Computed values

Task: estimate the r2SCAN with HSE06 band edges result for Er on Ga's site in zinc-blende GaP [F-43m] (in the growth that favours it most, with chemical potentials relative to the elements of -2.61 eV for Er and 0 eV for Ga) (remark: the defect may not keep this charge in a larger cell; the guest's 4f shell is frozen; not checked against measurements).
Answer: formation energy (charge +1, Fermi level at VBM) 2.53 eV

Q: What does r2SCAN on r2SCAN+rVV10 geometries give for an F atom (bonded to B) of intact adsorbed BF3 on pristine (-111) facet of m-ZrO2 (surface coverage 0.75 nm⁻²)?
A: The F Bader charge (ground state) is -0.84 e, the atoms-in-molecules (AIM) charge on F with the core vacancy present and its charge counted is 0.01 e and the extra electrons in the adsorbate's Bader volumes with the core hole relative to the ground state (overestimate of charge transfer) is 0.15.

Q: What does HSE06 give for a vanadium-on-titanium substitution in anatase TiO2 (charge +2, spin 1/2, about C1 symmetry, nucleus: O with 3 Ti at 1.91 to 2.00 Å, 2.72 Å from the atom with the most spin, mean of 2 alike) (remark: a lower, rearranged state exists)?
A: The isotropic ¹⁷O hyperfine constant A_iso is -8.58 MHz, the A_dip(¹⁷O) (A∥ = A_iso + 2A_dip) is -6.27 MHz, the net unpaired spin inside the atomic Voronoi polyhedron is 0.035 electrons, the s-orbital spin population in the atom's PAW sphere is 0.001 electrons and the atomic p spin population ρ_p (PAW sphere) is 0.032 electrons.

Q: What does DD-PBE0 on HSE06 geometries give for the P_Si-P_Ge complex in zinc-blende Si0.5Ge0.5 [F-43m] (an ordered alloy, charge +1, spin 1/2, about C3v symmetry, nucleus: Si with 4 Ge at 2.40 Å, 7.95 Å from the atom with the most spin, mean of 3 alike) (remark: the isotropic part lacks core polarization)?
A: The isotropic ²⁹Si hyperfine parameter A_iso is -20.2 MHz and the ²⁹Si anisotropic hyperfine parameter b (with A∥ = a + 2b) is -1.40 MHz.

Task: estimate the HSE06 on r2SCAN+rVV10 geometries result for monolayer H-WTe2 on a polar monolayer of α-In2Se3-type Ga2S3 (1×1 on 1×1 cells, the polar layer strained to fit, the polar layer's dipole away from H-WTe2, which lies on its sixfold side) (remark: not checked against measurements).
Answer: valence band offset (H-WTe2's edge minus the polar layer's) 2.316 eV, valence band edge of H-WTe2 relative to the vacuum below the polar layer -3.404 eV, conduction band offset (H-WTe2's edge minus the polar layer's) 1.067 eV and conduction band edge of H-WTe2 relative to the vacuum below the polar layer -1.920 eV

Q: What does rev-vdW-DF2//r2SCAN+rVV10 give for the reaction N(surface) + 2 H2O(g) → 2 O(surface) + NH3(g) + 1/2 H2(g) on ZrN(100), starting from the clean surface, with 2.4 N per nm² each exchanged for 2 O (simulation cell with a 0.84 nm² cross-section parallel to the surface) (remark: not checked against measurements; a rebuilt layer, which a real surface needn't reach)?
A: The cumulative average reaction energy up to this coverage, starting from zero is -1.84 eV and the mean energy change of the reaction on going from 1.2 nm⁻² to this coverage is -2.04 eV.

Q: What does RPBE-D3//r2SCAN+rVV10 give for AlMe2(OiPr) adsorbed on fluorinated bixbyite In2O3(111), with 3.4 bridging F per nm² (0.56 intact molecules per nm²) (remark: not checked against measurements; counts from the monomer, though the vapour can be largely dimers; at best metastable, as a reacted form is lower in r2SCAN+rVV10)?
A: The adsorption energy, defined as E(adsorbate/surface) − E(surface) − E(free adsorbate) is -2.19 eV.

Task: estimate the HSE06 result for interstitial oxygen near the interface between amorphous Al2O3 and the underlying amorphous In3GaZn2O8 (2.5 Å into the amorphous In3GaZn2O8 from interface 2, bonded to 1 Ga + 2 In + 1 Zn at charge +1, bonded to 3 In + 1 Zn at charge -2) (remark: one site in one model; one charge is only metastable; the glass itself may hold the carrier; not converged with the cell's size; this method missed its lab check; includes rebonding).
Answer: configuration coordinate displacement ΔQ for the 0/-1 transition 16.0 amu^½ Å